Computed values

compound, space group, system, method, remark, result
BaSr2Sn3O9, P4/mmm, (001) in-plane biaxial strain of -1.5%, rigid-ion Morse (force field), -, "energy relative to the unstrained cell 6.319 meV/atom; mean in-plane stress, positive in tension -5.101 GPa"
As4P3I3, -, "freestanding sheet, biaxial strain ε∥ = +4%", GGA-PBE, -, "energy relative to the unstrained cell 11.44 meV/atom; mean in-plane stress, positive in tension 1.230 N/m"
GaAl2N3, Immm, uniaxial [100] strain of -0.8%, CHGNet 0.3.0+D3(BJ) (machine-learned potential), -, "energy relative to the unstrained cell 0.515 meV/atom; uniaxial stress, positive in tension -2.465 GPa"
Zn3PbSn2P6, P-4m2, "-3.6% biaxial strain in the (100) plane, other dimensions held", GGA-PBE, -, "energy relative to the unstrained cell 32.25 meV/atom; mean in-plane stress, positive in tension -6.412 GPa"
NiAg2Al5, Pmm2, "+2.4% (001) biaxial strain, out-of-plane dimension fixed", EAM (force field), doubtful: it relaxed to a cell whose proportions differ from the given one's by over 8%, "energy relative to the unstrained cell 13.45 meV/atom; mean in-plane stress, positive in tension 5.124 GPa"
Sn5S3Se7, P3m1, -1.5% biaxial strain in the (0001) plane, rev-vdW-DF2, -, "energy relative to the unstrained cell 4.410 meV/atom; mean in-plane stress, positive in tension -1.879 GPa"
ordered Hf0.5Zr0.5O2, I41/a, uniaxial [001] strain of -2.4%, PET-OMat-S (machine-learned potential), -, "energy relative to the unstrained cell 5.589 meV/atom; uniaxial stress, positive in tension -6.831 GPa"
RuFe3Si4, R3, -0.5% biaxial strain in the (0001) plane, GGA-PBEsol, -, "energy relative to the unstrained cell 0.873 meV/atom; mean in-plane stress, positive in tension -2.393 GPa"
TiS, P63/mmc, +3% uniaxial strain along [11-20], LAK, -, "energy relative to the unstrained cell 4.909 meV/atom; uniaxial stress, positive in tension 3.748 GPa"
C3Si2, R3m, "-3% biaxial strain in the (11-20) plane, other dimensions held", LDA, -, "energy relative to the unstrained cell 35.43 meV/atom; mean in-plane stress, positive in tension -21.38 GPa"
Bi2Sb2Se3Te3, R3m, -2% biaxial strain in the (0001) plane, PBE+D4, -, "energy relative to the unstrained cell 6.202 meV/atom; mean in-plane stress, positive in tension -1.690 GPa"
LaTaO4, Cmc21, +3% biaxial strain in the (001) plane, PET-MAD-S 1.6 (machine-learned potential), -, "energy relative to the unstrained cell 17.27 meV/atom; mean in-plane stress, positive in tension 6.680 GPa"
ordered Si0.5Ge0.5C7, Imm2, (001) in-plane biaxial strain of -1.5%, PET-OMAD-S (machine-learned potential), -, "energy relative to the unstrained cell 7.584 meV/atom; mean in-plane stress, positive in tension -11.84 GPa"
MgHg2Te3, I-4m2, uniaxial [110] strain of -2.4%, r²SCAN, -, "energy relative to the unstrained cell 1.390 meV/atom; uniaxial stress, positive in tension -0.513 GPa"
ordered Hf0.5Ti0.5N, P4/mmm, (001) in-plane biaxial strain of +3%, PET-OMat-S (machine-learned potential), -, "energy relative to the unstrained cell 32.33 meV/atom; mean in-plane stress, positive in tension 14.92 GPa"
Cu2HgSiSe4, I-4, (001) in-plane biaxial strain of -0.8%, MACE-MPA-0+D3(BJ) (machine-learned potential), -, "energy relative to the unstrained cell 0.455 meV/atom; mean in-plane stress, positive in tension -0.413 GPa"